We ran AM05 on ZnCdO2 (space group P-4m2) (remark: doubtful: it includes the strain energy of another functional's geometry) and found that its energy of mixing from ZnO and CdO in the F-43m structure is 23.22 meV/atom.